Computed values

GGA-PBEsol run on SrBa (Fd-3m) finished: volume = 54.6 Å³ per atom
OFR2 run on VZrSi (P4/nmm), at the lattice parameters of NbVSi finished: density of states within about 0.2 eV of the Fermi level = 0.441 states/eV per atom
HISS run on Sn3Ni2Cu4Sb3 (R32), +1% (11-20) biaxial strain finished: density of states within about 0.4 eV of the Fermi level = 0.312 states/eV per atom, energy relative to the unstrained cell = 1.403 meV/atom, mean in-plane stress, positive in tension = 1.216 GPa
vdW-DF-cx run on HgNa3F6 (R3), 8 GPa (remark: doubtful: the average over energy may be far from the value at the Fermi level itself, and can even change the other way) finished: density of states within about 0.2 eV of the Fermi level = 0.972 states/eV per atom